Crystal  Symmetry  Case  Theory  Remark  Result
As2 Hf1 Ni1  -  (100) surface slab, slab thickness of about 10 Å, surface indexed in the ordered cell  PBEsol+DMFT  -  calculated energy gap 0.00 eV
cubic B1 Hf1 Ir6 Zr1  F-43m  -  DFT (PBEsol)  -  DOS within ~0.4 eV of EF 0.372 states/eV per atom; energy of mixing ΔE_mix (reference states: Zr₂Ir₆B and Hf₂Ir₆B, both in space group Fm-3m) 0.370 meV/atom
CaAu4P2  P42/mnm  -  hybrid DFT (HSE06)  -  DOS within ~0.4 eV of EF 0.147 states/eV per atom
UN2  Fm-3m  (111) surface, 18.1 Å film  hybrid DFT (HSE06)  -  calculated smallest valence-to-conduction band gap at the same k-point 1.776 eV
monoclinic Fr1 Te2 V1(001)  C2/c  film 5.6 angstroms in thickness  hybrid DFT (HSE06)  -  calculated energy gap 1.31 eV
monoclinic Hf1 Pt2 Se8 Ti1  P2/m  -  r2SCAN+rVV10  doubtful: it includes the strain energy of another functional's geometry  energy of mixing ΔE_mix (reference states: TiPt₃Se₈ and TiHf₃Se₈, both in space group P2/m) 54.30 meV/atom
rhombohedral Ni3 O7 Zn1  R-3  N-for-O substitution (N_O) (next to 3 Ni), site fraction 1/28  DFT-LDA  -  net μ_spin per cell 1 Bohr magnetons; maximum site-projected spin moment 0.357 Bohr magnetons
monoclinic Ni1 O6 V2  C2/c  neutral O interstitial (Oᵢ), 36-site supercell, all Δμ = 0 relative to the elemental phases  DFT (r2SCAN)  -  formation enthalpy 1.21 eV
tetragonal Ba1 Ga6 Pd1  P4/mmm  Cu-for-Pd substitution (Cu_Pd), site fraction 1/4  hybrid DFT (HSE06)  -  substitution energy E_sub 1.45 eV
orthorhombic As2 W1(010)  Cmc2₁  film 5.9 angstroms in thickness  hybrid DFT (HSE06)  -  DOS within ~0.2 eV of EF 0.459 states/eV per atom
monoclinic N6 Ti1 Y5  C2/m  -  DFT (PBEsol)  -  bulk modulus B 185 GPa
tetragonal Au2 Ba1 Ga1 Si1  P4/nmm  -  DFT (r2SCAN)  -  E_form -0.56 eV atom⁻¹
orthorhombic In1 Mg5 Pt6(001)  Immm  film 12.5 angstroms in thickness  optPBE-vdW  -  electron work function 4.38 eV
AlBiO4  Cmmm  neutral Al-on-Bi antisite, 24-atom cell  mBJ  -  net μ_spin per cell 2 Bohr magnetons; maximum site-projected spin moment 0.782 Bohr magnetons
rhombohedral C1 Ga1 Ti2  R3m  -  r2SCAN+D3(BJ)  -  DOS within ~0.4 eV of EF 0.369 states/eV per atom
Pd4GeSe8  R-3m  neutral Pd vacancy (site 2 of 2), 26-atom cell, from the pure elements  DFT (r2SCAN)  -  formation enthalpy 2.82 eV
monoclinic Ge2 S1 Sn2 Te3  Pm  neutral Ge antisite on the Sn site (Ge_Sn) (2-fold site), 32-site supercell, all Δμ = 0 relative to the elemental phases  DFT-LDA  doubtful: it includes the strain energy of another functional's geometry  formation enthalpy 0.58 eV
monoclinic Al5 Ta1 Ti4(110)  P2/m  film 5.2 angstroms in thickness  hybrid DFT (HSE06)  doubtful: it includes the strain energy of another functional's geometry  specific surface energy 2.26 J/m²
rhombohedral La1 S1 Sb1 Zn1  R-3m  P-for-Sb substitution (P_Sb), site fraction 1/8  DFT (PBEsol)  -  calculated HOMO-LUMO energy gap ΔEHL 0.000 eV
trigonal Co1 O6 Rh1 Sr1  P312  -  r2SCAN-L  -  DOS within ~0.4 eV of EF 0.513 states/eV per atom; spin polarisation in the vicinity of the Fermi level -41.46 %; maximum site-projected spin moment 1.062 Bohr magnetons
orthorhombic Mo5 Pt10 Ta1  Immm  -  DFT (PBEsol)  -  aggregate compressional wave velocity VP 5.004 km s⁻¹; isotropic aggregate VS 2.597 km s⁻¹; θD^el 350.1 K
tetragonal H2 Ra2 Te1  I4/mmm  -  HSEsol  -  calculated energy gap 2.41 eV
hexagonal Bi1 N2 S1 Ti4(11-20)  P-6m2  film 4.8 angstroms in thickness  DFT (r2SCAN)  -  specific surface energy 1.42 J/m²
tetragonal Al1 Hf2 Ni9  P4/mmm  Au-for-Ni substitution (Au_Ni) (site 3 of 4), site fraction 1/36  DFT (PBEsol)  -  DOS within ~0.4 eV of EF 0.618 states/eV per atom
rhombohedral Hf1 P2 Sc1(11-20)  R-3m  film 12.9 angstroms in thickness  optPBE-vdW  -  electron work function 4.10 eV
tetragonal Br2 Cl4 Rb2 Ti1  I4/mmm  -  hybrid DFT (HSE06)  -  E_form -1.88 eV atom⁻¹
hexagonal Cu4 In1 Mn1  P6₃mc  neutral Mn antisite on the In site (Mn_In), 36-site supercell, all Δμ = 0 relative to the elemental phases  MACE-MPA-0 (machine-learned potential)  -  formation enthalpy 0.77 eV
cubic Ca1 Tl3  Pm-3m  neutral interstitial B atom (Bᵢ), 32-atom host supercell, Ca-rich regime  DFT (PBEsol)  -  formation enthalpy 2.33 eV
Ba5ZnIn2  -  (010) film, about 7 Å thick (on the ordered crystal's own axes)  hybrid DFT (HSE06)  -  DOS within ~0.2 eV of EF 0.659 states/eV per atom
cubic Cu1 In1 Nb1 Rh1(110)  F-43m  film 6.7 angstroms in thickness  vdW-DF3-opt2  doubtful: it includes the strain energy of another functional's geometry  specific surface energy 1.85 J/m²
tetragonal Au1 Ca2 Mg1(110)  P4/mmm  film 5.1 angstroms in thickness  PET-OMAD-S (machine-learned potential)  -  specific surface energy 0.54 J/m²
monoclinic Hf1 O2(010)  C2/m  film 11.8 angstroms in thickness  DFT (r2SCAN)  -  IP 6.77 eV